Computed values

With r²SCAN+rVV10, we obtain for PtCOI2 (C2/c) a lattice energy of 128.7 kJ/mol.